Within r²SCAN, a missing O atom in C-type yttria (μ_tot(q = +2) = 0 μB, μ_tot(q = +1) = 1 μB) (remark: such energies were too low in their lab check) is found to have a vertical emission energy if radiative (electron capture at charge +2) of 1.43 eV and a vertical photoionization energy (electron release from charge +1) of 3.37 eV.